Computed values

compound & symmetry & method & result \\
\hline
AuGaGe & F$\bar{4}$3m & r2SCAN & states at the Fermi level per eV per atom of its element (Au 5d) 0.099; states at the Fermi level per eV per atom of its element (Ga 4s) 0.12; states at the Fermi level per eV per atom of its element (Ga 4p) 0.20; states at the Fermi level per eV per atom of its element (Ge 4s) 0.063; states at the Fermi level per eV per atom of its element (Ge 4p) 0.30 \\
BaCrSe$_{2}$ & P4/nmm & r2SCAN+rVV10 & states at the Fermi level per eV per atom of its element (Ba 5d) 0.009; states at the Fermi level per eV per atom of its element (Cr 3d) 0.13; states at the Fermi level per eV per atom of its element (Se 4p) 0.034 \\